We ran HSE06 on r2SCAN geometries on a Zn atom (bonded to 4 O; 3.15 Å from the defect) at interstitial H (charge -1; as H on metal; nearest metals In at 1.8 Å, Ga at 2.8 Å, In at 3.1 Å, In at 3.1 Å and Zn at 3.2 Å) in amorphous InGaZnO4 of low density (4.75 g/cm³) (remark: such values missed their lab check; a learned potential made the glass; usually not the lowest form at this charge) and found that its ⁶⁷Zn quadrupolar coupling constant C_Q is -18.8 MHz.